Calculations on Al₃Sb₂As (space group P3m1, trigonal) with PET-MAD-S 1.6 (machine-learned potential) yield a compression modulus of 55 GPa.